DFT results

Within HSE06-D3(BJ)//r2SCAN+rVV10 with a ωB97M-V cluster correction, the etch step (*C)3CH + H(g) → (*C)2CH2 + *C• (H• breaking the C-C back bond) on diamond(111):H at one monolayer, one H bonded to each outermost C atom (cell area 0.88 nm²) (remark: not checked against measurements) is found to have a ΔE_ads prior to reaction (< 0 when bound) of 0.07 eV and an energy change on forming the product from the separated reactants of 1.69 eV.